CaSnO3 [Pnma, no. 62] by r2SCAN → magnetic moment 0.00 μ_B/atom
Ni8Cu [I4/mmm, no. 139] by r2SCAN → magnetic moment 0.63 μ_B/atom